DFT results

## SrMg2TeO6 (space group R-3), at 2.5 GPa
DFT (r2SCAN) results
lowest zone-centre optic mode frequency (negative when imaginary): 103.4 cm-1
mean high-frequency relative permittivity: 3.184
mean long-wavelength refractive index: 1.784
birefringence (ne − no): 0.047

## MoVN (space group P4/nmm, tetragonal)
hybrid DFT (HSE06) results
calculated electronic band gap: 0.00 eV

## Mo2CaSrO8 (space group I-4, tetragonal)
DFT-PBEsol results
mean atomic volume: 13.6 A^3/atom

## AgCuLa2Mg2P4 (space group Cm, monoclinic)
DFT (LDA) results
remark: doubtful: it includes the strain energy of another functional's geometry
enthalpy of mixing ΔH_mix from the P3m1 end members MgLaCuP2 and MgLaAgP2: 0.096 meV per atom